Calculated properties

formula; symmetry; system; method; remark; result
tetragonal SnSi4C5; I-4; -; HSE06+D3(BJ); -; "computed widest gap near the Fermi level 2.497 eV; computed gap between filled and empty levels 2.497 eV"
Mg3ZnCd2Te6; P31m; -; PET-OMat-S (machine-learned potential); -; bulk modulus 35 GPa
tetragonal FeMnVTi(110) surface; P4mm; 4.1 Å film; AM05; doubtful; density of states within about 0.2 eV of the Fermi level 1.313 states/eV per atom
CdPb; P-6m2; (11-20) surface, 5.1 Å film; DFT-PBE; doubtful: it includes the strain energy of another functional's geometry; surface energy 0.28 J/m²